With r²SCAN+rVV10, we obtain for a Pca2_1 Hf₀.₅Zr₀.₅O₂ (011) slab in vacuum (8 cation layers) (P ∥ c, alternating Hf/Zr planes, unpassivated) (remark: this method missed its lab check; it may have no barrier to the lower form; only metastable) a change from the bulk in the spacing between cation layers 1 and 2 (counted from the polarization's positive face) of -24.8 %, a change from the bulk in the spacing between cation layers 2 and 3 (counted from the polarization's positive face) of 14.3 %, a change from the bulk in the spacing between cation layers 3 and 4 (counted from the polarization's positive face) of -5.0 %, a change from the bulk in the spacing between cation layers 4 and 5 (counted from the polarization's positive face) of 14.9 %, a change from the bulk in the spacing between cation layers 5 and 6 (counted from the polarization's positive face) of -16.7 % and a change from the bulk in the spacing between cation layers 6 and 7 (counted from the polarization's positive face) of 15.6 %.
Calculations on the gas-phase reaction Ru(cymene)(chd) + OH → Ru(cyclo[C(CH(CH₂)(CH₃))CHCHC(CH₃)CHCH])(chd) + H₂O (chd: 1,3-cyclohexadiene, cymene: p-cymene) with PW6B95-D3(BJ)//ωB97X-D3(BJ) (remark: the same calculation in ωB97M-V missed its lab check on activation energies) yield an activation enthalpy at 298 K (from separated reactants, doublet path) of -13.6 kJ/mol.
Calculations on MgZnO₂ in space group Pmc2₁ with 3.12% Sb substitution on the Mg sublattice, 6.6×10²⁰ cm⁻³ (ordered alloy, neutral dopants in a periodic supercell, undoped r2SCAN lattice parameters, without SOC) with r²SCAN (remark: not checked against measurements) yield a shift on doping of the lowest level into which the valence band edge splits of -0.259 eV, a spectral weight of the lowest level into which the valence band edge splits of 13 %, a shift on doping of the second-lowest level into which the valence band edge splits of 0.012 eV, a spectral weight of the second-lowest level into which the valence band edge splits of 49 %, a shift on doping of the third-lowest level into which the valence band edge splits of 0.056 eV and a spectral weight of the third-lowest level into which the valence band edge splits of 31 %.
With r²SCAN+rVV10 with HSE06 band edges, we obtain for a rhenium-on-aluminum substitution in Al1 Ga1 Sb2 [P4̄m2] (chemically ordered alloy) a highest stable charge of 1 e and a lowest stable charge of 0.00 e.
Calculations on the gas-phase protolysis Ti(OH)3I + H2O → Ti(OH)4 + HI with transition-state theory with Eckart tunneling on PBE0-D3(BJ)//ωB97X-D3(BJ) (remark: the same calculation in ωB97M-V missed its lab check on rates) yield a log10 of the rate constant in cm³ molecule⁻¹ s⁻¹ (100 °C, high-pressure limit) of -15.2, a log10 of the rate constant in cm³ molecule⁻¹ s⁻¹ (200 °C, high-pressure limit) of -14.9, a log10 of the rate constant in cm³ molecule⁻¹ s⁻¹ (300 °C, high-pressure limit) of -14.7 and a log10 of the rate constant in cm³ molecule⁻¹ s⁻¹ (400 °C, high-pressure limit) of -14.5.
Calculations on the reaction CH2CN* → CHCN* + H* on Al/Cu-terminated η2-CuAl(001) (axes b < c < a) with harmonic transition-state theory on optB88-vdW//rev-vdW-DF2 (remark: the same calculation in rev-vdW-DF2 missed its lab check on barriers) yield a log10 of the forward rate constant in s⁻¹ (200 °C) of 2.4, a log10 of the forward rate constant in s⁻¹ (300 °C) of 4.3, a log10 of the forward rate constant in s⁻¹ (400 °C) of 5.6 and a log10 of the backward rate constant in s⁻¹ (300 °C, per site at unit coverages) of 5.2.
With r²SCAN, we obtain for interstitial H near the interface of orthorhombic Hf0.5Zr0.5O2(100) on amorphous SiO2 (6.2 Å into the orthorhombic Hf0.5Zr0.5O2 from interface 2, bonded to 1 O at charge +1, bonded to 1 Hf + 1 Zr at charge -1, Fermi level at the VBM of orthorhombic Hf0.5Zr0.5O2, against H2 molecules) (remark: one site in one model; the H stays a proton, with its electrons on the stack's own atoms; not checked against measurements) a formation energy (charge 0) of 2.46 eV.
Calculations on a zero-bias MIM junction of FE HfO₂(111) (Pca2_1) with Ru(0001) on both sides (6 cation planes thick, hcp Ru strained to fit the film, abrupt single-domain model, polarization counted from cubic fluorite, with 1 O added for each outermost cation at its top interface, polarized away from the top interface) with TASK on r²SCAN+rVV10 geometries (remark: not checked against measurements) yield a shift of the top interface's electron barrier from the stoichiometric interface's of 1.04 eV.
With r²SCAN+rVV10, we obtain for WZ Ga₀.₆₇Sc₀.₃₃N(0001) between (0001)-oriented rhenium plates with no voltage across them (8 cation layers, zigzag-chain ordered alloy, hcp Re lattice-matched to the film, monodomain, layer 1 at the interface at the tail of P) (remark: not checked against measurements; an interface reacted) a mean cation Bader charge in cation plane 1 of 1.34 e, a mean cation Bader charge in cation plane 2 of 1.70 e, a mean cation Bader charge in cation plane 3 of 1.70 e, a mean cation Bader charge in cation plane 4 of 1.70 e, a mean cation Bader charge in cation plane 5 of 1.70 e and a mean cation Bader charge in cation plane 6 of 1.70 e.
With optB88-vdW on rev-vdW-DF2 geometries, we obtain for an ordered monolayer of the carboxylic acid C5H10O2 (R-COOH → RCOO* + ½ H2, R = butyl) on bare Pd(111) (3.81 molecules per nm², 1 per cell) (remark: not checked against measurements; r2SCAN+rVV10's magnetism here may be an artefact) a reaction energy per molecule (from the uncoated surface and the gas, negative if favourable) of -0.85 eV.
With B3LYP-D4/C-PCM, we obtain for the initial intermediate in the rupture of the Si-N bond of Si(NH₂)(OH)₂-NH₂, a molecular model of silicon nitride, by the H₂PO₄⁻ anion in water (3 further explicit waters, etchant at 1 mol/L, associative path; at this point: adduct) a Si-N distance (bond to the leaving group) of 1.944 Å.
Calculations on an O atom (bonded to 2 Si at 1.61 Å with an angle of 140°; 3.6 Å from the defect's centre; 3.0 Å into the amorphous SiO2 from the interface) at a Si dangling bond (backed by three Si, a centre of the Pb family) with added SH (charge 0; 0.3 Å into the amorphous SiO2 from the interface) in a stack of model 3 of the SiO₂/Si(001) interface with PBEsol ΔSCF on HSE06 geometries (remark: atoms' shifts narrowly missed their lab check; one small model of the interface) yield a core-level O 1s binding-energy shift (relative to the same atom without the defect) of -0.17 eV, an initial-state part of the O 1s shift (relative to the same atom without the defect) of -0.09 eV and a final-state (screening) part of the O 1s shift (relative to the same atom without the defect) of -0.08 eV.